Calculated properties

diffusion of the Al interstitial or interstitialcy along the Σ7 (321)[-111] symmetric tilt grain boundary in diamond-cubic Si, charge state of the defect: +1 by DD-PBE0 (remark: not checked against measurements; no finite-size charge correction; not relaxed in its magnetic state) -> migration barrier in the easiest direction minus the bulk's -0.48 eV
gaseous InI3, name: indium triiodide by B2GP-PLYP-D3(BJ)//ωB97X-D3(BJ) (remark: not checked against measurements) -> vertical ionization energy 9.57 eV, adiabatic ionization energy 9.14 eV, adiabatic electron affinity 2.39 eV
gaseous MoBr(CO)2⁺, triplet, cation of: bromodicarbonylmolybdenum by ωB97M-V//ωB97X-D3(BJ) (remark: a ground state's spin is unsure) -> electronic energy of the quintet relative to the triplet 0.13 eV
gaseous CoI3⁺, quartet, rearranged, cation of: cobalt triiodide by ωB97X-D3(BJ) -> zero-point energy 0.053 eV
amorphous InGaZnO4 with 6.9 OH per nm², surface O atom (bonded to Cl of the adsorbate; accepting an H bond from O; 1.5 Å above the adsorbate-free surface's top heavy atom) beside reacted ClF3 (split into ClF2O (with O from the slab, on In) and F (on In)), coverage 0.86 per nm² by r2SCAN on r2SCAN+rVV10 geometries (remark: one small patch, and a learned potential made the glass; the surface is metastable, as it has a lower form; other products may be lower; less sure, as electrons probably drifted into a level that the hole pulls down) -> Bader charge of O (with the core hole, counting its charge) -0.51 e
t-ZrO$_{2}$ (001) slab in vacuum (P42/nmc, 4 cation layers), orientation given for a 3.6 × 3.6 × 5.2 Å bulk cell, top and bottom each with 2 × (O exchanged for 2 F) per 26 Å² by r2SCAN+rVV10 (remark: not checked against measurements; the film left that phase as it relaxed, and what it became depends on the search; the k-mesh can miss a band edge) -> ionisation energy (mean of both faces) 8.03 eV, electron affinity (mean of both faces) 3.65 eV, theoretical band gap (counting any surface states) 4.38 eV
zinc-blende GaAs in F-43m, interstitial H next to interstitial H, charge 0, atom: As with 4 Ga at 2.45 to 2.48 Å, 2.8 Å from the defect by HSE06 ΔSCF on r2SCAN geometries (remark: such values missed their lab check; one k-point can split like atoms by about 0.3 eV) -> core-level As 3d binding-energy shift (relative to the perfect crystal) -0.04 eV
oxidative attack of aqueous HO$_{2}$⁻ on the Ge–Si bond of the GeH(GeH$_{3}$)$_{2}$–SiH$_{3}$ cluster model of SiGe, reactants plus 3 explicit H2O, etchant conc. 1 M, multistep oxidative route by PBE0-D3(BJ)/SMD//B3LYP-D4 (remark: this method missed its lab check; ωB97M-V's barriers for Ge and SiGe are far above those from measured etch rates) -> Gibbs energy barrier at 25 °C (largest rise from the reactants or any minimum reached first) 50.6 kJ/mol, log10 of the Eyring rate per bond in s⁻¹ (25 °C, 1 mol/L of etchant) 3.9
an isolated pair of neutral Be atoms, lowest electronic state found by scalar-relativistic r2SCAN -> highest occupied orbital energy (0.05 Å apart) -9.46 eV, highest occupied orbital energy (0.07 Å apart) -10.92 eV, highest occupied orbital energy (0.1 Å apart) -10.99 eV, highest occupied orbital energy (0.125 Å apart) -10.54 eV, highest occupied orbital energy (0.15 Å apart) -10.13 eV, highest occupied orbital energy (0.2 Å apart) -9.61 eV
CsCl-type NiAl, $\mathrm{Sb_{Al}}$ center by r2SCAN (remark: not checked against measurements) -> relaxation volume 7.9 Å³, slope of the formation energy with tensile biaxial strain in the (001) plane -62 meV/%, slope of the formation energy with tensile strain under uniaxial stress along [100] -19 meV/%
aqueous cleavage of the Si-N bond of Si(NHSiH3)3-NH2 (a cluster model of silicon nitride) by HO2⁻ (keeping its O-O bond), explicit solvation by 3 further H2O, 1 mol dm⁻³ etchant, by an associative mechanism by r2SCAN-D4/SMD//B3LYP-D4 (remark: this method missed its lab check; ωB97M-V's Si-N barriers are far below those from measured etch rates) -> Gibbs energy barrier at 25 °C (largest rise from the reactants or any minimum reached first) 45.3 kJ/mol, log10 of the Eyring rate per bond in s⁻¹ (25 °C, 1 mol/L of etchant) 4.9
PF_ads → F_ads + P_ads on CoSi$_{2}$(111), Si-terminated by harmonic transition-state theory on rev-vdW-DF2 (remark: this method missed its lab check on barriers) -> log10 of the forward rate constant in s⁻¹ (200 °C) 9.1, log10 of the forward rate constant in s⁻¹ (300 °C) 9.7, log10 of the forward rate constant in s⁻¹ (400 °C) 10.2, log10 of the backward rate constant in s⁻¹ (300 °C, per site at unit coverages) 4.0
cubic AlAs in F$\bar{4}$3m, Cu_i at a (110) anti-phase boundary (APB), after in-plane rigid-body translation from the ideal configuration, in the +1 charge state by r2SCAN (remark: not checked against measurements) -> segregation energy (on the lowest site in the fault, negative if bound) -0.208 eV
B occupying Si sites at the coincidence-lattice interface of tetragonal WSi$_{2}$(110) against Ti-terminated TiN(111), interfacial solute density of one atom per 0.71 nm², 4:9 surface cells in coincidence at 0.2°, TiN side strained by 1.2% and 0.4% by PBEsol (remark: the same calculation in r2SCAN missed its lab check; an idealized interface, with no sites tried inside the TiN; the conductor would break within itself first) -> Rice-Wang change in the work of separation per solute atom (negative if embrittling) (solute on the WSi2 fracture surface) 0.83 eV
an isolated pair of neutral Sr and Pt atoms, lowest electronic state found, spin-unrestricted by scalar-relativistic PBE0 (remark: unlike r2SCAN's) -> net number of unpaired spins (0.45 Å apart) 2
hexagonal Pd$_{2}$Si in P$\bar{6}$2m, O atoms randomly occupying interstitial sites, defect-to-lattice-site ratio 3.2:100 by PBEsol (remark: many defects may have changed form on relaxing; a cell changed shape, which a film might not allow) -> shortest distance from O to the nearest O 3.18 Å, shortest distance from O to the nearest Si 1.70 Å, shortest distance from O to the nearest Pd 2.22 Å, shortest distance from Si to the nearest Si 2.91 Å, shortest distance from Si to the nearest Pd 2.31 Å, shortest distance from Pd to the nearest Pd 2.64 Å
m-HfO$_{2}$, $\mathrm{Ag_{Hf}}$ center, total magnetization (μB): 1 for q = -2, 0 for q = -3 by HISS (remark: such values missed their lab check) -> vertical emission energy if radiative (electron capture at charge -2) 1.64 eV, vertical photoionization energy (electron release from charge -3) 4.26 eV
gaseous SnCl3(NHtBu)⁺, doublet, cation of: (tert-butylamido)trichlorotin by ωB97X-D3(BJ) (remark: the ion is at best metastable) -> Hirshfeld charge on the Sn atom 0.66 e, Hirshfeld charge on each Cl atom -0.07 e, Hirshfeld charge on the tert-butylamido ligand 0.54 e, Hirshfeld spin population on the Sn atom 0.03, Hirshfeld spin population on each Cl atom 0.00, Hirshfeld spin population on the tert-butylamido ligand 0.96
missing O atom near the interface of amorphous HfO$_{2}$ with amorphous InGaZnO$_{4}$, 0.5 Å into the amorphous InGaZnO4 from interface 2, total charge 0, reaction: the O vacancy + H2 → 2 H on its cations by r2SCAN+rVV10 (remark: one path at one site in one model; the H2 is bound to the site; the start is hardly a minimum; the reactants have a lower arrangement; not checked against measurements) -> energy of the initial state relative to the neutral site alone and H2 in the gas 1.04 eV
Br⁻ formation from gas-phase ZrClBr$_{2}$⁻ by neutral loss of ZrClBr by ωB97M-V//ωB97X-D3(BJ) (remark: not checked against measurements; a ground state's spin is unsure) -> dissociation energy at 0 K 2.77 eV
Zn in place of one Si atom 2.1 Å below the Ru/Si-terminated CsCl-type RuSi(110) surface by BEEF-vdW on rescaled rev-vdW-DF2 geometries (remark: the same calculation in rev-vdW-DF2 missed its lab check on pure metals) -> substitution energy (Zn taken from solid Zn, Si returned to solid Si) 1.01 eV, segregation energy (from the like site 4.2 Å deep, negative if this site is favored) 0.27 eV
a 6-atom Ta cluster on monolayer WSe2, lowest form found, unreacted with the surface by r2SCAN+rVV10 (remark: this method missed its lab check; rests on an intact structure that is metastable against reacting with the surface; the program warned about an electronic state) -> energy to detach one atom as an isolated adatom 4.97 eV
hexagonal Ta$_{2}$N in P$\bar{3}$1m, relaxed using the r2SCAN functional by r2SCAN + SOC -> product ρλ of resistivity and mean free path (constant mean free path, along a) 23.6 ×10⁻¹⁶ Ω m², product ρλ of resistivity and mean free path (constant mean free path, along c) 10.3 ×10⁻¹⁶ Ω m², product ρλ of resistivity and mean free path (constant mean free path, from the conductivity's mean over directions) 16.5 ×10⁻¹⁶ Ω m²
amorphous In-Ga-Zn oxide (In:Ga:Zn = 1:3:2), O atom (bonded to 1 In, 1 Ga and 2 Zn; 3.79 Å from the defect) at an O vacancy holding two H (charge +2; as one H on metal and a hydroxyl; the missing O was bonded to 1 Ga and 3 Zn; nearest metals Ga at 1.7 Å, Zn at 2.1 Å, Zn at 2.2 Å, Zn at 2.7 Å and Ga at 3.0 Å) by r2SCAN (remark: not checked against measurements; a learned potential made the glass; includes a lasting rearrangement of the glass; without the cell's charged background, about 0.2 eV higher per unit of positive charge; with the core hole its sign may differ) -> initial-state O 1s binding-energy shift (relative to its element's mean in the defect-free film) -0.22 eV, initial-state O 1s binding-energy shift (relative to the same atom without the defect) -0.14 eV